Simulation summary

crystal, symmetry, case, method, remark, result
In2Ga3N3As2, No. 8, -, PET-OMAD-S (machine-learned potential), -, Debye temperature from elastic wave velocities 361.6 K
HfZrCoSi2, No. 12, -, PBEsol, -, mean atomic volume 15.4 Å³/atom
AuCu2(110) surface, No. 139, 4.3 Å thick film, HSE06, -, computed energy gap 0.00 eV
VMo3Ru12, Imm2, -, PET-OMAD-S (machine-learned potential), -, Hill shear modulus 136.6 GPa; Young's modulus (Voigt–Reuss–Hill average) 354.5 GPa; maximum phonon frequency at Γ (simulation cell) 255.0 cm^-1; excess enthalpy over a mechanical mixture of P63/mmc VRu3 and P63/mmc MoRu3 1.671 meV/atom; Poisson's ratio (Hill) 0.298; longitudinal acoustic velocity (polycrystalline average) 6.335 km/s
Cd4HgS4Se, Cm, "neutral S vacancy (site 1 of 4), 30-atom cell, from the pure elements", SG4, -, energy of formation 2.52 eV
Fe2Co5PtNi4, No. 2, -, r2SCAN, -, calculated density 10.21 g cm⁻³; average nearest-neighbour interatomic distance 2.456 Å; unit cell dimension a 5.027 Å; lattice parameter b 5.583 Å; unit-cell edge length c 5.665 Å; mean separation ⟨d⟩ between platinum and its 12 closest neighbors 2.546 Å
HfTi2TaN4, No. 25, "neutral Ti_Ta center, periodic cell with 32 atoms", PBEsol, -, electronic density of states near the Fermi level (within about 0.4 eV) 0.389 states/eV per atom
ScMnGe(001) surface, No. 139, 20.1 Å thick film, LDA, doubtful: it includes the strain energy of another functional's geometry, E_surf 0.99 J m⁻²